First-principles data

LAK on r2SCAN geometries gives an In atom (bonded to 5 O at 2.11 to 2.15 Å) in InGaZnO4 (amorphous, low density, 5.53 g/cm³) (quenched sample no. 6, free of defects) (remark: such values missed their lab check, which had only other elements; a learned potential made the glass) a ¹¹⁵In quadrupole coupling C_Q (eQV_zz/h) of 185 MHz.